Relaxed structures from a DFT study of these cases:
- a Ga vacancy with added 2 H near the interface of amorphous Al2O3 on amorphous InGaZnO4
- a Ga vacancy near the interface of amorphous Al2O3 on amorphous InGaZnO4

They can include metastable forms and reference structures, such as a clean host or a free molecule. Learned potentials proposed many of the starting structures, and made any amorphous part.

A periodic cell (Al52Ga19H2In20O158Zn20, charge +3, net moment 2 μB), relaxed in r2SCAN:
271
Lattice="11 0 0 0 11 0 0 0 25.6374" pbc="T T T"
O 7.584 9.496 0.231
Ga 8.304 3.759 0.309
O 0.275 9.927 0.253
In 2.59 3.956 0.493
O 5.699 7.194 0.643
Zn 6.96 0.269 0.685
Zn 3.557 0.526 0.659
Ga 5.705 5.313 1.077
O 8.977 5.325 1.11
In 10.949 6.152 1.143
In 3.579 7.516 1.09
O 1.393 7.724 1.141
In 9.414 9.09 1.058
O 5.868 3.245 1.174
O 3.85 5.387 1.342
O 3.121 2.194 1.636
O 9.09 2.656 1.603
Zn 10.987 2.909 1.629
O 3.331 9.828 1.621
O 0.432 0.988 1.754
Zn 1.456 9.638 1.847
O 0.93 4.487 2.168
O 5.817 0.279 2.366
O 8.782 10.614 2.469
Ga 5.742 2.117 2.55
O 9.627 7.548 2.551
O 6.403 5.574 2.877
Zn 8.461 5.809 2.962
Ga 10.356 0.33 3.068
O 4.308 7.719 3.104
Ga 2.823 2.013 3.417
Zn 8.794 2.893 3.475
O 0.37 9.741 3.496
In 4.277 9.899 3.496
O 1.038 6.742 3.73
O 7.108 2.113 3.811
O 4.567 2.707 3.89
Ga 1.331 4.899 3.94
Zn 4.977 4.715 3.952
Ga 10.711 7.995 3.986
In 7.369 10.925 4.115
O 2.92 0.387 4.235
O 1.633 3.019 4.348
O 9.341 4.52 4.295
Zn 2.865 7.136 4.254
In 6.051 7.337 4.284
O 10.071 1.468 4.491
O 6.005 9.406 4.532
O 3.195 5.207 4.559
O 7.934 6.892 5.027
Zn 1.569 10.186 4.998
O 2.932 8.841 5.141
Ga 5.732 2.429 5.447
O 8.716 10.058 5.526
Zn 0.01 3.002 5.558
O 6.148 4.242 5.559
O 10.655 8.147 5.803
O 6.638 0.938 5.937
O 0.807 4.888 5.865
In 8.251 4.982 5.988
O 5.091 6.822 6.138
In 2.727 3.952 6.259
In 9.75 0.555 6.476
O 4.135 2.3 6.568
In 8.645 8.222 6.607
Zn 0.275 6.511 6.7
O 0.826 10.735 6.727
In 3.915 8.308 6.883
Zn 2.701 0.881 6.963
O 9.646 2.655 7.011
O 1.438 2.465 7.097
O 4.21 10.399 7.302
Zn 5.635 5.373 7.353
O 9.406 6.281 7.406
O 1.723 7.629 7.631
In 6.386 10.77 7.576
O 6.993 8.784 7.835
Ga 0.786 9.231 7.812
O 7.374 4.478 7.858
O 3.887 4.469 7.962
O 8.398 0.418 8.14
Ga 4.354 2.592 8.482
In 8.003 2.562 8.507
O 6.017 1.772 8.644
O 10.098 9.02 8.576
In 0.155 3.007 8.674
O 4.187 8.343 9.008
O 3.254 1.093 9.079
Zn 8.589 5.5 9.059
Ga 3.9 10.243 9.189
O 1.928 9.697 9.342
O 5.593 6.026 9.382
O 10.853 1.107 9.488
Zn 2.393 7.734 9.545
In 6.222 7.995 9.65
O 9.404 3.768 9.659
Ga 4.028 5.179 9.739
Zn 1.539 0.51 9.962
O 1.589 3.696 9.993
In 9.271 10.942 9.982
O 8.143 7.132 10.126
Ga 9.83 7.953 10.057
O 5.603 10.295 10.072
O 4.383 3.379 10.265
Zn 6.048 1.261 10.549
O 2.662 6.166 10.482
O 7.993 1.509 10.595
O 10.565 6.532 10.898
Ga 2.834 2.865 11.146
O 9.768 9.412 11.266
In 1.032 5.157 11.504
O 2.142 1.236 11.669
In 9.155 2.795 11.726
H 3.029 10.826 11.883
Zn 8.79 6.3 11.967
O 3.316 9.869 11.956
H 5.307 7.572 12.128
O 6.005 8.237 12.093
O 5.212 1.178 12.256
O 10.965 3.482 12.335
Zn 5.299 10.206 12.274
O 8.216 4.579 12.389
O 2.771 4.107 12.499
O 4.069 6.353 12.497
O 10.089 0.935 12.771
Ga 0.872 1.342 13.02
O 3.326 7.127 13.088
Ga 9.904 9.141 13.098
O 8.556 7.803 13.246
O 0.645 8.322 13.346
Ga 2.183 9.358 13.324
Ga 5.989 2.027 13.638
O 0.482 5.621 13.566
O 7.827 2.223 13.723
O 5.861 3.861 13.894
Zn 3.972 4.227 13.903
Ga 6.901 8.332 13.864
Al 7.774 4.103 14.023
O 6.422 10.114 14.016
O 1.521 10.887 14.031
Al 0.081 3.996 14.116
O 1.059 2.534 14.35
Al 0.629 6.998 14.574
O 9.6 9.954 14.69
In 9.331 1.067 14.81
O 9.446 3.802 14.874
O 3.165 9.143 14.921
O 7.511 5.637 14.977
O 5.761 7.607 15.227
O 5.376 1.431 15.332
O 4.162 5.759 15.335
O 2.052 6.8 15.546
Al 3.739 7.544 15.528
Al 6.248 10.898 15.613
O 3.203 3.467 15.711
O 10.289 7.244 15.661
Al 2.086 10.456 15.723
Al 5.884 5.712 15.791
O 0.758 4.304 16.016
Al 8.712 6.488 16.034
Al 1.42 2.523 16.091
Al 2.454 5.099 16.095
O 7.853 0.323 16.216
Al 9.924 8.981 16.178
O 2.372 1.063 16.313
O 8.22 8.24 16.298
Al 4.679 2.729 16.411
O 0.608 9.639 16.36
O 10.583 1.896 16.469
Al 9.777 3.548 16.697
O 5.814 4.098 16.684
O 5.559 9.73 16.74
Al 6.584 8.224 16.947
O 8.93 5.14 17.177
O 8.086 2.799 17.267
O 3.959 7.696 17.342
O 6.656 6.396 17.358
Al 7.293 4.329 17.635
O 2.817 10.159 17.593
Al 7.908 1.136 17.791
O 2.535 5.266 17.843
O 4.352 1.994 17.944
Al 4.286 9.345 17.905
O 1.591 2.635 18.029
Al 1.063 9.599 18.076
Al 2.692 1.106 18.158
Al 2.767 6.894 18.434
O 10.197 9.11 18.434
O 10.346 3.524 18.488
O 6.492 0.509 18.64
Al 10.92 1.8 18.636
O 1.411 7.971 18.583
O 9.366 0.802 18.727
Al 1.175 4.333 18.662
O 6.768 8.516 18.707
O 0.956 0.233 18.784
O 0.131 5.769 18.847
Al 9.476 5.066 19.221
Al 7.221 6.789 19.16
O 7.492 4.765 19.33
O 8.964 6.862 19.303
Al 10.717 7.449 19.261
Al 5.163 1.522 19.495
Al 9.499 10.286 19.627
O 4.583 9.347 19.662
Al 6.411 9.969 19.835
O 3.394 0.882 19.865
O 3.493 6.742 20.009
O 0.489 1.928 20.412
O 1.889 4.271 20.353
O 5.974 6.398 20.361
O 6.035 2.811 20.455
O 8.032 10.181 20.514
Al 1.008 0.21 20.703
Al 6.174 4.63 20.813
Al 4.883 7.761 20.814
O 2.096 9.773 20.823
O 5.606 0.362 20.894
O 9.799 4.734 20.938
O 0.139 7.489 20.983
O 10.493 10.346 21.034
Al 3.787 10.475 20.976
Al 2.97 5.475 21.116
Al 1.304 3.01 21.483
O 6.245 8.792 21.463
O 4.402 4.564 21.643
Al 6.637 1.673 21.837
Al 0.076 5.806 21.829
Al 1.685 8.197 21.782
O 3.634 8.302 22.026
O 1.842 6.306 22.185
Al 7.627 9.635 22.157
O 8.3 2.358 22.254
O 7.214 4.869 22.308
Al 8.902 4.216 22.4
O 1.013 0.493 22.505
O 2.703 2.47 22.495
O 0.441 3.988 22.638
O 3.887 10.963 22.766
Al 4.161 3.364 22.926
Al 10.631 10.257 22.855
O 7.018 0.118 23.019
O 9.098 9.094 22.987
O 5.63 2.399 23.133
O 9.796 5.959 23.088
Al 2.475 0.868 23.307
O 0.793 8.885 23.273
O 5.047 6.476 23.543
Al 6.594 5.782 23.709
Al 4.158 7.94 23.656
Al 9.29 7.478 23.769
Al 5.373 10.859 23.753
Al 8.731 1.738 23.878
O 10.028 0.547 24.177
O 9.334 3.559 24.217
O 7.592 7.19 24.198
Al 0.12 3.942 24.338
O 5.376 9.151 24.258
O 4.075 3.487 24.688
O 2.841 8.065 24.784
O 2.149 0.527 24.96
Al 5.732 2.664 25.025
Al 1.057 8.414 25.017
O 6.7 4.627 25.095
O 5.216 0.829 25.247
O 7.52 1.97 25.182
O 1.016 5.163 25.21
O 10.282 7.676 25.231
Al 6.569 8.242 25.209
O 0.611 2.586 25.351
Al 0.452 0.753 25.508

A periodic cell (Al52Ga19H2In20O158Zn20, charge +3, net moment 2 μB), relaxed in r2SCAN:
271
Lattice="11 0 0 0 11 0 0 0 25.6374" pbc="T T T"
Ga 8.295 3.726 0.314
O 7.562 9.456 0.254
O 0.263 9.908 0.259
In 2.565 3.907 0.502
Zn 6.941 0.227 0.704
Zn 3.527 0.501 0.665
O 5.684 7.174 0.704
Ga 5.673 5.262 1.053
O 8.96 5.299 1.11
In 10.929 6.128 1.102
In 3.534 7.469 1.127
O 1.369 7.703 1.141
In 9.406 9.07 1.058
O 5.821 3.173 1.173
O 3.826 5.343 1.347
O 9.076 2.633 1.609
O 3.084 2.147 1.674
Zn 10.974 2.889 1.667
O 3.295 9.831 1.657
O 0.392 0.961 1.771
Zn 1.426 9.61 1.861
O 0.903 4.495 2.173
O 5.79 0.197 2.425
O 9.679 7.511 2.517
O 8.759 10.561 2.504
Ga 5.691 2.055 2.554
O 6.385 5.477 2.836
Zn 8.499 5.774 2.967
Ga 10.335 0.287 3.102
O 4.234 7.718 3.132
Ga 2.776 1.979 3.461
Zn 8.751 2.849 3.475
O 0.39 9.725 3.532
In 4.206 9.884 3.536
O 7.068 2.065 3.801
O 1.139 6.781 3.784
O 4.537 2.652 3.902
Zn 4.954 4.652 3.944
Ga 1.358 4.928 3.926
Ga 10.741 7.959 3.964
In 6.064 7.264 4.072
In 7.309 10.898 4.153
O 1.597 3.033 4.348
O 9.332 4.458 4.319
O 2.877 0.377 4.354
O 10.042 1.467 4.488
Zn 2.938 7.122 4.526
O 3.201 5.176 4.587
O 5.918 9.333 4.66
O 7.945 6.878 4.848
Zn 1.57 10.051 5.09
O 3.033 8.832 5.347
Ga 5.721 2.407 5.457
Zn 10.936 3.069 5.512
O 6.15 4.21 5.522
O 8.691 10.086 5.514
O 10.572 8.13 5.763
O 0.775 4.91 5.854
In 8.167 4.984 5.948
O 6.641 0.939 5.978
O 5.162 6.748 5.977
In 2.68 3.985 6.297
In 9.73 0.59 6.467
In 8.533 8.236 6.494
O 4.128 2.382 6.567
In 4.748 8.63 6.64
Zn 0.09 6.467 6.686
O 0.744 10.723 6.735
Zn 2.706 0.921 6.84
O 9.646 2.7 7.017
O 1.426 2.479 7.109
O 4.284 10.601 7.219
Zn 5.606 5.398 7.314
O 9.206 6.339 7.337
O 6.803 8.8 7.686
O 7.31 4.497 7.848
In 6.439 10.931 7.754
O 1.179 7.496 7.901
Ga 0.666 9.255 7.867
O 3.878 4.527 8.001
O 8.445 0.498 8.174
Ga 4.327 2.613 8.478
In 8.032 2.636 8.539
O 6.035 1.92 8.681
In 0.153 3.069 8.679
O 9.974 9.176 8.666
O 4.241 8.398 8.791
O 3.233 1.153 9.041
Zn 8.472 5.572 9.04
Ga 3.854 10.284 9.041
Zn 2.522 7.695 9.162
O 1.956 9.755 9.246
O 5.634 6.106 9.403
O 10.855 1.238 9.635
O 9.4 3.864 9.657
Ga 4.171 5.148 9.771
In 6.175 8.106 9.821
O 5.608 10.411 9.838
Zn 1.554 0.545 9.926
O 1.597 3.871 9.972
In 9.311 10.976 10.034
O 8.129 7.19 10.117
Ga 9.823 7.996 10.081
O 4.37 3.376 10.301
O 2.793 6.31 10.523
Zn 6.026 1.307 10.568
O 7.982 1.53 10.605
O 10.534 6.57 10.934
Ga 2.772 2.953 11.162
H 3.205 6.777 11.264
O 9.783 9.43 11.323
In 0.929 5.175 11.54
O 2.129 1.304 11.654
In 9.149 2.794 11.742
H 3.008 10.82 11.84
O 3.283 9.866 11.918
Zn 8.731 6.31 11.961
O 6.055 8.489 11.959
O 5.194 1.159 12.262
O 10.962 3.472 12.346
Zn 5.287 10.219 12.308
O 2.778 4.266 12.447
O 8.198 4.571 12.396
O 4.939 6.12 12.55
O 10.081 0.956 12.789
O 4.131 6.986 12.825
Ga 0.866 1.346 13.017
Ga 9.882 9.088 13.132
O 8.534 7.764 13.286
O 0.665 8.3 13.335
Ga 2.172 9.37 13.305
O 0.433 5.618 13.582
Ga 5.987 1.979 13.66
O 7.82 2.206 13.734
Ga 6.813 8.371 13.684
O 5.839 3.814 13.901
Zn 3.949 4.206 13.898
Al 7.759 4.08 14.032
O 1.528 10.894 14.027
Al 0.076 3.986 14.143
O 6.433 10.15 14.066
O 1.089 2.542 14.341
Al 0.64 6.997 14.577
O 9.622 9.937 14.711
In 9.323 1.043 14.818
O 9.442 3.776 14.882
O 3.18 9.122 14.879
O 7.514 5.602 14.993
O 5.78 7.614 15.207
O 4.175 5.752 15.324
O 5.38 1.42 15.364
O 2.085 6.79 15.498
Al 3.776 7.542 15.519
O 3.209 3.462 15.706
O 10.31 7.236 15.668
Al 2.101 10.445 15.714
Al 6.261 10.893 15.651
Al 5.891 5.718 15.787
O 0.767 4.302 16.009
Al 8.725 6.486 16.017
Al 1.425 2.517 16.089
Al 2.466 5.098 16.083
O 7.869 0.319 16.247
Al 9.936 8.967 16.206
O 2.374 1.053 16.312
Al 4.688 2.732 16.415
O 8.26 8.218 16.363
O 0.632 9.619 16.357
O 10.59 1.891 16.472
Al 9.766 3.536 16.705
O 5.812 4.101 16.688
O 5.564 9.719 16.759
Al 6.602 8.22 16.929
O 8.936 5.142 17.182
O 8.083 2.803 17.282
O 3.952 7.685 17.337
O 6.645 6.39 17.363
Al 7.29 4.343 17.63
O 2.834 10.15 17.589
Al 7.914 1.141 17.811
O 2.529 5.262 17.833
O 4.352 1.998 17.95
Al 4.295 9.324 17.914
O 1.595 2.627 18.027
Al 1.079 9.591 18.073
Al 2.699 1.1 18.154
Al 2.767 6.883 18.431
O 10.207 9.107 18.431
O 10.352 3.519 18.488
Al 10.928 1.791 18.632
O 1.416 7.965 18.593
O 6.493 0.509 18.651
O 9.372 0.799 18.741
Al 1.173 4.327 18.657
O 6.753 8.508 18.71
O 0.967 0.22 18.785
O 0.132 5.765 18.854
Al 9.473 5.065 19.217
Al 7.217 6.787 19.161
O 7.486 4.763 19.332
O 8.962 6.86 19.317
Al 10.716 7.445 19.265
Al 5.163 1.522 19.496
Al 9.499 10.276 19.627
O 4.576 9.338 19.675
Al 6.41 9.96 19.835
O 3.395 0.881 19.865
O 3.492 6.725 20.006
O 0.49 1.91 20.41
O 1.887 4.255 20.352
O 5.976 6.392 20.375
O 6.03 2.805 20.468
O 8.031 10.167 20.516
Al 1.008 0.193 20.704
Al 6.175 4.624 20.816
Al 4.876 7.753 20.813
O 2.11 9.764 20.84
O 5.601 0.354 20.899
O 9.791 4.721 20.934
O 0.138 7.481 20.989
O 10.496 10.324 21.034
Al 3.792 10.486 20.974
Al 2.965 5.461 21.117
Al 1.299 2.994 21.481
O 6.234 8.785 21.473
O 4.399 4.559 21.661
Al 6.626 1.66 21.845
Al 0.065 5.793 21.826
Al 1.688 8.179 21.789
O 3.628 8.242 22.047
O 1.828 6.277 22.188
Al 7.622 9.621 22.157
O 8.291 2.335 22.261
O 7.212 4.847 22.318
Al 8.905 4.192 22.4
O 1.004 0.481 22.508
O 2.696 2.453 22.496
O 0.413 3.95 22.637
O 3.883 10.941 22.774
Al 4.152 3.35 22.935
Al 10.63 10.239 22.856
O 7.009 0.097 23.03
O 9.09 9.073 22.989
O 5.619 2.378 23.146
O 9.786 5.938 23.088
Al 2.467 0.85 23.31
O 0.796 8.873 23.278
O 5.038 6.431 23.625
Al 6.593 5.745 23.725
Al 4.147 7.897 23.679
Al 9.274 7.456 23.767
Al 5.365 10.816 23.763
Al 8.714 1.708 23.884
O 10.02 0.526 24.185
O 9.321 3.532 24.229
O 7.583 7.155 24.221
Al 0.11 3.908 24.341
O 5.367 9.112 24.27
O 4.053 3.441 24.701
O 2.834 8.046 24.808
O 2.131 0.512 24.963
Al 5.713 2.612 25.034
Al 1.05 8.401 25.019
O 6.686 4.587 25.113
O 7.506 1.931 25.192
O 1.013 5.133 25.197
O 10.273 7.661 25.22
Al 6.546 8.198 25.233
O 5.205 0.779 25.266
O 0.603 2.569 25.379
Al 0.434 0.735 25.523

A periodic cell (Al52Ga19H2In20O158Zn20, charge +3, net moment 2 μB), relaxed in r2SCAN:
271
Lattice="11 0 0 0 11 0 0 0 25.6374" pbc="T T T"
O 7.564 9.493 0.225
Ga 8.285 3.733 0.309
O 0.258 9.921 0.252
In 2.568 3.932 0.506
Zn 6.938 0.256 0.71
Zn 3.55 0.501 0.675
O 5.685 7.188 0.652
In 9.392 9.087 1.046
Ga 5.687 5.305 1.072
O 8.968 5.289 1.116
In 10.93 6.14 1.12
In 3.566 7.508 1.103
O 1.377 7.716 1.134
O 5.846 3.23 1.184
O 3.833 5.373 1.344
O 9.056 2.629 1.619
Zn 10.949 2.894 1.628
O 3.11 2.159 1.674
O 3.294 9.854 1.706
O 0.411 0.979 1.759
Zn 1.424 9.624 1.852
O 0.913 4.465 2.141
O 5.783 0.264 2.384
O 9.578 7.524 2.519
O 8.748 10.606 2.468
Ga 5.691 2.095 2.554
O 6.387 5.558 2.877
Zn 8.433 5.78 2.961
Ga 10.323 0.324 3.066
O 4.295 7.706 3.105
Ga 2.784 1.969 3.449
Zn 8.744 2.88 3.483
O 0.322 9.724 3.482
In 4.207 9.883 3.596
O 1.014 6.727 3.677
O 7.06 2.102 3.832
O 4.534 2.687 3.911
Zn 4.965 4.686 3.92
Ga 1.308 4.894 3.904
Ga 10.666 7.959 3.94
In 7.34 10.906 4.125
Zn 2.843 7.107 4.229
O 1.585 3.013 4.334
O 9.324 4.493 4.314
In 6.019 7.328 4.305
O 2.848 0.407 4.425
O 10.04 1.459 4.493
O 3.182 5.184 4.513
O 5.985 9.39 4.531
O 7.895 6.868 5.052
O 2.887 8.802 5.119
Zn 1.447 10.056 5.058
Ga 5.747 2.411 5.443
Zn 10.93 3.058 5.52
O 6.175 4.227 5.562
O 8.678 10.067 5.556
O 10.608 8.127 5.738
O 0.791 4.908 5.831
O 6.596 0.897 5.958
In 8.27 4.985 6.033
O 5.022 6.843 6.148
In 2.682 3.922 6.188
In 9.765 0.558 6.475
O 4.147 2.348 6.558
In 8.641 8.213 6.605
Zn 2.745 0.857 6.716
Zn 0.326 6.558 6.676
O 0.779 10.684 6.78
O 9.62 2.714 7.003
In 3.744 8.225 6.958
O 1.424 2.452 7.075
Zn 5.59 5.337 7.215
O 4.146 10.361 7.161
O 9.459 6.275 7.394
O 1.722 7.638 7.615
In 6.447 10.723 7.603
O 3.818 4.558 7.858
O 7.063 8.74 7.915
O 7.317 4.597 7.952
Ga 0.841 9.219 7.956
O 8.454 0.463 8.145
Ga 4.371 2.593 8.456
In 8.032 2.621 8.523
O 6.062 1.901 8.642
In 0.221 3.06 8.662
O 10.118 9.043 8.651
O 3.265 1.154 9.004
Ga 3.92 10.359 9.015
Zn 8.726 5.538 9.062
O 4.208 8.399 9.054
O 1.965 9.805 9.38
O 5.315 6.058 9.503
O 10.924 1.236 9.627
Ga 3.583 5.107 9.598
O 9.489 3.805 9.651
O 5.672 10.439 9.731
H 5.959 5.396 9.791
In 6.216 8.165 9.829
O 1.749 4.04 9.913
Zn 1.64 0.598 10.03
In 9.355 10.979 9.97
Ga 9.733 7.981 10.106
O 4.337 3.47 10.206
O 8.074 7.078 10.154
Zn 2.776 8.304 10.376
Zn 6.097 1.218 10.531
O 8.028 1.53 10.571
O 2.715 6.397 10.764
O 10.487 6.543 10.903
Ga 2.878 2.99 11.241
O 9.695 9.435 11.302
In 0.886 5.195 11.568
H 3.238 6.264 11.577
O 2.154 1.41 11.687
In 9.182 2.744 11.764
O 6.056 8.561 11.926
O 3.276 9.333 11.917
Zn 8.723 6.3 12.035
O 5.877 5.76 12.081
O 5.172 1.141 12.2
O 10.996 3.472 12.332
Zn 5.045 10.189 12.324
O 8.249 4.529 12.409
O 2.807 4.344 12.471
O 4.91 6.263 12.609
O 10.114 0.953 12.799
Ga 0.904 1.345 13.035
Ga 9.847 9.121 13.131
O 8.497 7.794 13.291
Ga 2.163 9.35 13.301
O 0.597 8.322 13.35
Ga 5.968 1.928 13.625
O 0.35 5.631 13.591
O 7.807 2.166 13.704
Ga 6.768 8.432 13.654
O 5.84 3.769 13.879
Zn 3.976 4.26 13.931
Al 7.743 4.042 14.033
O 1.562 10.895 14.016
O 6.343 10.191 14.057
Al 0.06 3.984 14.154
O 1.081 2.551 14.355
Al 0.599 7.014 14.58
O 9.596 9.961 14.717
In 9.318 1.062 14.829
O 9.425 3.719 14.881
O 3.164 9.137 14.913
O 7.51 5.593 14.976
O 5.775 7.64 15.201
O 4.177 5.78 15.315
O 5.353 1.437 15.353
O 2.072 6.79 15.457
Al 3.765 7.563 15.522
O 3.198 3.487 15.71
O 10.291 7.248 15.693
Al 2.101 10.454 15.715
Al 6.229 10.913 15.654
Al 5.894 5.752 15.783
O 0.744 4.314 16.006
Al 8.695 6.506 16.026
Al 1.419 2.528 16.101
Al 2.442 5.114 16.08
O 7.843 0.335 16.242
Al 9.924 8.986 16.21
O 2.369 1.066 16.314
Al 4.679 2.751 16.41
O 8.247 8.246 16.363
O 0.618 9.643 16.357
O 10.59 1.895 16.493
Al 9.756 3.538 16.713
O 5.804 4.125 16.675
O 5.545 9.738 16.767
Al 6.593 8.25 16.925
O 8.926 5.145 17.168
O 8.072 2.808 17.284
O 6.655 6.414 17.347
O 3.939 7.694 17.34
Al 7.282 4.349 17.624
O 2.821 10.167 17.601
Al 7.899 1.146 17.811
O 2.512 5.282 17.827
O 4.348 2.017 17.947
Al 4.279 9.335 17.919
O 1.591 2.645 18.029
Al 1.069 9.609 18.073
Al 2.694 1.113 18.156
Al 2.756 6.898 18.437
O 10.198 9.123 18.432
O 10.342 3.531 18.492
Al 10.918 1.802 18.63
O 1.405 7.979 18.586
O 6.481 0.519 18.653
O 9.36 0.811 18.741
Al 1.164 4.34 18.663
O 6.744 8.523 18.708
O 0.955 0.238 18.787
O 0.123 5.777 18.854
Al 9.464 5.077 19.218
Al 7.21 6.804 19.154
O 7.478 4.779 19.323
O 8.955 6.873 19.306
Al 10.708 7.458 19.26
Al 5.155 1.535 19.496
Al 9.493 10.291 19.629
O 4.57 9.35 19.677
Al 6.401 9.973 19.837
O 3.391 0.894 19.865
O 3.484 6.741 20.01
O 0.484 1.929 20.413
O 1.884 4.274 20.353
O 5.967 6.407 20.364
O 6.026 2.821 20.462
O 8.024 10.178 20.515
Al 0.999 0.213 20.706
Al 6.168 4.64 20.812
Al 4.873 7.767 20.817
O 2.095 9.781 20.833
O 5.597 0.37 20.901
O 9.783 4.738 20.935
O 0.13 7.495 20.984
O 10.487 10.347 21.038
Al 3.782 10.493 20.977
Al 2.96 5.478 21.121
Al 1.298 3.011 21.482
O 6.231 8.799 21.474
O 4.393 4.57 21.655
Al 6.624 1.681 21.839
Al 0.061 5.808 21.824
Al 1.679 8.197 21.784
O 3.619 8.282 22.036
O 1.825 6.301 22.187
Al 7.619 9.639 22.158
O 8.288 2.357 22.254
O 7.205 4.867 22.312
Al 8.896 4.212 22.4
O 1.003 0.493 22.513
O 2.691 2.47 22.5
O 0.418 3.978 22.633
O 3.88 10.963 22.772
Al 4.148 3.366 22.934
Al 10.623 10.255 22.857
O 7.015 0.123 23.027
O 9.088 9.091 22.988
O 5.617 2.398 23.142
O 9.785 5.954 23.088
Al 2.466 0.867 23.315
O 0.787 8.883 23.276
O 5.035 6.468 23.572
Al 6.583 5.772 23.716
Al 4.148 7.934 23.665
Al 9.276 7.473 23.765
Al 5.367 10.854 23.757
Al 8.709 1.723 23.876
O 10.015 0.541 24.181
O 9.322 3.548 24.222
O 7.582 7.18 24.206
Al 0.108 3.931 24.335
O 5.366 9.147 24.26
O 4.053 3.469 24.701
O 2.839 8.082 24.802
O 2.143 0.52 24.971
Al 5.714 2.651 25.034
Al 1.047 8.412 25.016
O 6.682 4.615 25.102
O 7.504 1.963 25.186
O 1.008 5.154 25.199
O 10.269 7.671 25.226
Al 6.552 8.232 25.211
O 5.203 0.816 25.257
O 0.603 2.579 25.357
Al 0.442 0.746 25.51
